Simulation summary

formula; symmetry; method; result
Pd2Ni2TiZrHfAs4; Pm; r2SCAN; (ρλ)_max (worst transport axis) 116 ×10⁻¹⁶ Ω m²
Ru2FeScC; P4/mmm; r2SCAN; (ρλ)_max (worst transport axis) 31.8 ×10⁻¹⁶ Ω m²
Mn8VHf3; Cm; r2SCAN; "(ρλ)_max (worst transport axis) 35.9 ×10⁻¹⁶ Ω m²; transport spin polarisation 20 %"
Cu2IrNi; P4mm; r2SCAN; "(ρλ)_max (worst transport axis) 15.3 ×10⁻¹⁶ Ω m²; transport spin polarisation 55 %"
Os2B3; P63/mmc; r2SCAN; (ρλ)_max (worst transport axis) 23.6 ×10⁻¹⁶ Ω m²
Sn4Co3; R-3m; r2SCAN; (ρλ)_max (worst transport axis) 243 ×10⁻¹⁶ Ω m²
Au2CuCa8; Cm; r2SCAN; (ρλ)_max (worst transport axis) 28.5 ×10⁻¹⁶ Ω m²
Ag4LaSr; Immm; r2SCAN; (ρλ)_max (worst transport axis) 19.6 ×10⁻¹⁶ Ω m²